DFT results

| formula | system | method | remark | result |
|---|---|---|---|---|
| In-Zn-O in the amorphous phase (In:Zn at. ratio 1:1) | O atom (bonded to 2 In and 2 Zn at 1.96 to 2.24 Å), defect-free quenched configuration #5 | LAK on r2SCAN geometries | such values missed their lab check; a learned potential made the glass | ¹⁷O quadrupole coupling constant (C_Q) -3.22 MHz |
| amorphous In-Ga-Zn-O (In:Ga:Zn = 2:3:1) | O atom (bonded to 2 In and 1 Ga at 1.81 to 2.10 Å), defect-free quenched configuration #3 | LAK on r2SCAN geometries | such values missed their lab check; a learned potential made the glass | ¹⁷O quadrupole coupling constant (C_Q) 5.20 MHz |
| In-Zn-O in the amorphous phase (In:Zn at. ratio 1:2) | O atom (bonded to 2 In and 2 Zn; 3.81 Å from the defect) at an O vacancy with one H 2.9 Å away (charge -1; as H on metal; the missing O was bonded to 1 In and 3 Zn; the metals nearest to the vacant site are Zn at 1.5 Å, Zn at 1.6 Å, Zn at 1.9 Å, In at 2.7 Å and In at 2.9 Å) | DFT-r2SCAN | such values missed their lab check; a learned potential made the glass; metals trap two of the electrons, and in HSE06 such forms are almost never as stable as charge +1 | ¹⁷O quadrupole coupling constant (C_Q) -2.49 MHz; electric field gradient asymmetry parameter 0.38 |
| amorphous In-Zn oxide (In:Zn = 5:1) | O atom (bonded to 3 In and 1 Zn at 1.98 to 2.35 Å), defect-free, quenched sample 5 | r2SCAN with semicore states | such values missed their lab check; a learned potential made the glass | ¹⁷O quadrupole coupling constant (C_Q) -2.80 MHz |
| amorphous In-Ga-Zn-O (In:Ga:Zn = 3:2:1) | O atom (bonded to 2 In and 1 Ga; 2.46 Å from the defect) at an O vacancy holding one H (charge -1; as H on metal; the missing O was bonded to 3 In; nearest metals In at 1.9 Å, In at 2.0 Å, In at 2.4 Å, In at 3.0 Å and Ga at 3.5 Å) | HSE06 on r2SCAN geometries | such values missed their lab check; a learned potential made the glass; metals trap two of the electrons, and in HSE06 such forms are almost never as stable as charge +1 | ¹⁷O quadrupole coupling constant (C_Q) 6.20 MHz |
| amorphous In-Ga-Zn-O (In:Ga:Zn = 2:1:2) | O atom (bonded to 2 In and 1 Ga; to 2 In, 1 Ga and 1 Zn without the defect; 2.80 Å from the defect) at an O vacancy holding one H (charge +1; as H on metal; the missing O was bonded to 1 Ga and 3 Zn; nearest metals Zn at 2.0 Å, Zn at 2.2 Å, Ga at 2.3 Å, Zn at 2.7 Å and Zn at 3.3 Å) | LAK on r2SCAN geometries | such values missed their lab check; a learned potential made the glass | ¹⁷O quadrupole coupling constant (C_Q) 2.20 MHz |
| Ga-Zn-O in the amorphous phase (Ga:Zn at. ratio 2:1) | O atom (of a hydroxyl; neighbours Ga at 1.88 Å (which has 5 O), Zn at 1.90 Å (4 O); H at 0.989 Å; 0.99 Å from the defect) at interstitial H (charge +1; as a hydroxyl; nearest metals Ga at 2.4 Å, Zn at 2.5 Å, Zn at 2.6 Å, Ga at 2.7 Å and Ga at 3.0 Å) | DFT-r2SCAN | such values missed their lab check; a learned potential made the glass; includes a lasting rearrangement of the glass | ¹⁷O quadrupole coupling constant (C_Q) 6.31 MHz; electric field gradient asymmetry parameter 0.41 |
| amorphous In2O3 | O atom (bonded to 4 In; 3.61 Å from the defect) at interstitial H (charge -1; as H on metal; nearest metals In at 1.7 Å, In at 3.1 Å, In at 3.1 Å, In at 3.2 Å and In at 3.5 Å) | HSE06 on r2SCAN geometries | such values missed their lab check; a learned potential made the glass; usually not the lowest form at this charge; includes a lasting rearrangement of the glass; the sign means little, as η is near 1 | ¹⁷O quadrupole coupling constant (C_Q) -2.19 MHz |
| amorphous In-Ga-Zn-O (In:Ga:Zn = 1:4:1) | O atom (bonded to 3 Ga at 1.88 to 1.95 Å), defect-free quenched configuration #3 | LAK on r2SCAN geometries | such values missed their lab check; a learned potential made the glass | ¹⁷O quadrupole coupling constant (C_Q) 4.29 MHz |
| non-crystalline InGaZnO4 | O atom (bonded to 2 Ga and 1 Zn; 2.74 Å from the defect) at an O vacancy with one H 2.3 Å away (charge -1; as H on metal; the missing O was bonded to 1 In and 2 Ga; the metals nearest to the vacant site are Ga at 1.5 Å, Zn at 1.6 Å, Zn at 2.3 Å, Ga at 2.5 Å and Ga at 3.0 Å) | LAK on r2SCAN geometries | such values missed their lab check; a learned potential made the glass; metals trap two of the electrons, and in HSE06 such forms are almost never as stable as charge +1 | ¹⁷O quadrupole coupling constant (C_Q) 3.82 MHz |
| In-Ga-O in the amorphous phase (In:Ga at. ratio 3:1) | O atom (bonded to 4 In; 2.45 Å from the defect) at interstitial H (charge +1; as a hydroxyl; nearest metals Ga at 2.2 Å, In at 2.6 Å, In at 2.6 Å, In at 2.7 Å and In at 2.7 Å) | HSE06 on r2SCAN geometries | such values missed their lab check; a learned potential made the glass; the sign means little, as η is near 1 | ¹⁷O quadrupole coupling constant (C_Q) -2.27 MHz |
| In-Ga-O in the amorphous phase (In:Ga at. ratio 1:2) | O atom (bonded to 1 In and 2 Ga; to 3 Ga without the defect; 1.67 Å from the defect) at an O vacancy with two H 3.5 and 4.1 Å away (charge 0; as two H on metals; the missing O was bonded to 1 In and 2 Ga; the metals nearest to the vacant site are Ga at 2.0 Å, In at 2.0 Å, Ga at 2.3 Å, In at 3.0 Å and In at 3.5 Å) | DFT-r2SCAN | such values missed their lab check; a learned potential made the glass | ¹⁷O quadrupole coupling constant (C_Q) 6.71 MHz; electric field gradient asymmetry parameter 0.49 |